Calculated properties

Calculations on Sr2Co2O5 (space group #5) with r2SCAN+U yield a magnetic moment per atom of 0.00 μ_B/atom. Calculations on CsHg3Cl5 (space group #63) with r2SCAN+rVV10 yield a magnetic moment per atom of 0.00 μ_B/atom. With HSEsol, we obtain for GeS2 (space group #43) a magnetic moment per atom of 0.00 μ_B/atom. Calculations on KAg2NbS4 (space group #28) with r2SCAN+rVV10 yield a magnetic moment per atom of 0.00 μ_B/atom. Calculations on LuSc2Hf6 (space group Cmcm) with r2SCAN yield a magnetic moment per atom of 0.00 μ_B/atom. With r2SCAN, we obtain for CaRu4O8 (space group #87) a magnetic moment per atom of 0.10 μ_B/atom. With HSEsol, we obtain for chalcopyrite AgInSe2 (space group #122) a magnetic moment per atom of 0.00 μ_B/atom. Calculations on Ta3MoB8 (space group #69) with r2SCAN yield a magnetic moment per atom of 0.00 μ_B/atom. Calculations on Li2OsZn3 (space group P-3m1) with r2SCAN yield a magnetic moment per atom of 0.00 μ_B/atom. With r2SCAN, we obtain for Ta2Ru5IrB (space group #129) a magnetic moment per atom of 0.00 μ_B/atom. With r2SCAN, we obtain for NaFe(TeO3)2 (space group #14) a magnetic moment per atom of 0.00 μ_B/atom. With PBE, we obtain for UPt2Si2 (space group #129) a magnetic moment per atom of 0.00 μ_B/atom. Calculations on Tl5OsO6 (space group #12) with r2SCAN yield a magnetic moment per atom of 0.08 μ_B/atom. With PBE, we obtain for NiTi3S6 (space group #148) a magnetic moment per atom of 0.00 μ_B/atom. With r2SCAN, we obtain for KB2H7 (space group #29) a magnetic moment per atom of 0.00 μ_B/atom. With r2SCAN+rVV10, we obtain for Ba2RhSb2 (space group Ibam) a magnetic moment per atom of 0.00 μ_B/atom. With PBE, we obtain for cubic CsCaBr3 a magnetic moment per atom of 0.00 μ_B/atom. Calculations on LaCeNi2P2 (space group #164) with r2SCAN yield a magnetic moment per atom of 0.15 μ_B/atom. With r2SCAN, we obtain for MgNi11 (space group #12) a magnetic moment per atom of 0.61 μ_B/atom. Calculations on K5Na3S4 (space group #6) with HSEsol yield a magnetic moment per atom of 0.00 μ_B/atom. With r2SCAN, we obtain for Li3MnC (space group #156) a magnetic moment per atom of 0.42 μ_B/atom. With PBE, we obtain for HfPtSi (space group #216) a magnetic moment per atom of 0.00 μ_B/atom. With HSE06, we obtain for ZnAl3TiN5 (space group #156) a magnetic moment per atom of 0.00 μ_B/atom. Calculations on Ba2MnSiO6 (space group #11) with r2SCAN+U (remark: the magnetic order is undecided) yield a magnetic moment per atom of 0.30 μ_B/atom. With r2SCAN+rVV10, we obtain for CsSr2Cl5 (space group #44) a magnetic moment per atom of 0.00 μ_B/atom. Calculations on Cs2Zn3N2S (space group #5) with r2SCAN yield a magnetic moment per atom of 0.00 μ_B/atom. With PBE, we obtain for Be2AlCrO5 (space group #9) a magnetic moment per atom of 0.33 μ_B/atom. Calculations on Ca2AuSb (space group #225) with r2SCAN+rVV10 yield a magnetic moment per atom of 0.00 μ_B/atom. With r2SCAN, we obtain for Y2Ni2Hg (space group Cmmm) a magnetic moment per atom of 0.00 μ_B/atom. With PBEsol, we obtain for MgGeTeO6 (space group #149) a magnetic moment per atom of 0.00 μ_B/atom. Calculations on Rb2CuRhBr6 (space group #12) with r2SCAN+rVV10 yield a magnetic moment per atom of 0.00 μ_B/atom. With HSE06, we obtain for RbSnBr2F (space group Cm) a magnetic moment per atom of 0.00 μ_B/atom.